Calculated properties

YScAlN₃ (P3m1), uniaxial strain ∥ [0001]: -1%
functional: PET-OMat-S (machine-learned potential)
atomic volume: 11 A^3/atom

Pb3SnS4 (R-3m), at 8 GPa
functional: DFT-r2SCAN
remark: without LO-TO splitting
ω_max(Γ): 267 cm^-1

SrMgNI (P3̄m1)
functional: DFT-r2SCAN
atomic volume: 22 A^3/atom

AlSnTe₃ (P3̄1m)
functional: DFT-HSE06
theoretical electronic band gap: 1.1 eV

SrPtCuZn (R3m), uniaxial strain ∥ [11̄00]: +2.4%
functional: AM05
electronic DOS in a window of about ±0.2 eV centered on the Fermi energy: 0.396 states/eV per atom
Fermi velocity averaged over the Fermi surface: 6.172 10⁵ m/s

Mg₄GeSe₅ (I4/m)
functional: vdW-DF2
orientationally averaged effective hole mass (harmonic average): 0.289 mₑ

KTlO2 (P63/mmc)
functional: B1WC
theoretical minimum direct band gap: 2.075 eV

Rh₄Fe (I4/m)
functional: DFT-HSE06
remark: not the ground state
softest optical mode frequency at q = 0 (negative if unstable): 151.8 cm^-1

ScLa₂ (I4/mmm)
functional: vdW-DF3-opt2
theoretical electronic band gap: 0.0 eV

TiZnNi₆ (Cmmm), cell parameters taken from ZrTiNi₆
functional: SOGGA
electronic DOS in a window of about ±0.2 eV centered on the Fermi energy: 1.325 states/eV per atom
near-EF spin polarization: -26.19 %
highest spin magnetic moment among all atomic sites: 0.183 Bohr magnetons

Cs₂TaOCl₅ (I4mm)
functional: DSH
theoretical minimum direct band gap: 6.284 eV

MgCd2Zn2O5 (Imm2)
functional: HISS
theoretical minimum direct band gap: 2.571 eV

BaPO₃ (Fm3̄m)
functional: DFT (LDA)
CBM effective mass: 0.33 mₑ

MgCd₂STe₂ (C2)
functional: r2SCAN0
remark: doubtful
theoretical minimum direct band gap: 2.159 eV

MoSnO₄ (P2₁3), -1.5% isotropic strain within the (001) plane
functional: r2SCAN+SOC
atomic volume: 16 A^3/atom

In₂AlGaTe₃Se (Cm)
functional: DFT-HSE06
theoretical electronic band gap: 0.8 eV

Cd₃HgSn₄S₄ (Cm), +2% strain along [001], no Poisson relaxation
functional: DFT-r2SCAN
electronic DOS in a window of about ±0.4 eV centered on the Fermi energy: 0.198 states/eV per atom

BaRu2Cd (R-3m)
functional: DFT-PBEsol
elastic stiffness constant C44: 10.70 GPa
Hill-averaged Poisson ratio: 0.351
isotropic aggregate VP: 3.889 km/s
speed of sound (shear waves, polycrystal): 1.861 km/s
θD from the mean sound velocity: 212.2 K

SrCaSbI (R3m)
functional: LAK
formation energy from the elements: -1.5 eV/atom

GeSi₇ (P4̄3m), uniaxial strain ∥ [111]: -1.2%
functional: DFT-r2SCAN
cell parameter a: 5.451 Å
mass per unit volume: 2.761 g/cm^3
average distance from each atom to its closest neighbor: 2.347 Å
shortest Si–neighbor distance in the first coordination shell: 2.341 Å
longest Si–X distance (X = first-shell neighbor): 2.387 Å
mean lateral strain ε_lat: 0.208 %

NiAgIn₄ (P4/mmm)
functional: DFT-PBEsol
electronic DOS in a window of about ±0.2 eV centered on the Fermi energy: 0.366 states/eV per atom
Voigt–Reuss–Hill shear modulus: 27.96 GPa
Young's modulus E in the Hill approximation: 74.65 GPa
elastic stiffness constant C11: 114.1 GPa
elastic stiffness constant C12: 55.74 GPa
elastic stiffness constant C13: 60.22 GPa

Ga₃In₂As₄Sb (Cm)
functional: HSE03
theoretical minimum direct band gap: 0.447 eV

Sr₂Mn₂OSe₂F₂ (I4/mmm)
functional: DFT-PBEsol
remark: without LO-TO splitting
ω_max(Γ): 405 cm^-1

LaHTeSe (Pm)
functional: HSE06+D3
atomic volume: 27 A^3/atom

TaHfMo₂P₄ (Pmm2)
functional: DFT-PBEsol
atomic volume: 15 A^3/atom

MgTaNi2 (Fm-3m)
functional: r2SCAN+rVV10
electronic DOS in a window of about ±0.2 eV centered on the Fermi energy: 0.818 states/eV per atom
Fermi velocity averaged over the Fermi surface: 3.410 10⁵ m/s

InAl₂N₃ (I4̄m2)
functional: r2SCAN+D4
theoretical electronic band gap: 2.3 eV

Y3S2 (R-3m)
functional: rev-vdW-DF2
atomic volume: 24 A^3/atom

CsAuZrF6 (C2)
functional: DFT-HSE06
theoretical minimum direct band gap: 3.637 eV

TaNbSi₃C₅ (P3m1)
functional: DFT-PBEsol
remark: doubtful: the average over energy may be far from the value at the Fermi level itself, and can even change the other way
electronic DOS in a window of about ±0.2 eV centered on the Fermi energy: 0.354 states/eV per atom

Fe7CoN2 (I4/mmm)
functional: PBEsol+SOC
electronic DOS in a window of about ±0.2 eV centered on the Fermi energy: 1.143 states/eV per atom
highest spin magnetic moment among all atomic sites: 2.963 Bohr magnetons
maximum on-site orbital magnetic moment (absolute value): 0.098 Bohr magnetons

CaZnGeS4 (I-4)
functional: DFT-PBEsol
softest optical mode frequency at q = 0 (negative if unstable): 100.9 cm^-1
mean electronic dielectric constant ε∞: 6.115
long-wavelength index of refraction (isotropic average): 2.473
refractive index difference ne − no: -0.121